Q: What does PET-MAD-S 1.6 (machine-learned potential) give for RbZn2Br5 (C2, monoclinic)?
A: The heat of formation is -1.4 eV/atom.

Task: estimate the hybrid DFT (HSE06) result for BaNiO2 (Cmcm, orthorhombic) (+2.4% biaxial strain in the (100) plane).
Answer: calculated lowest direct bandgap 3.016 eV, directionally averaged hole effective mass (harmonic mean) 1.880 m_0 and mean in-plane stress (negative in compression) 4.019 GPa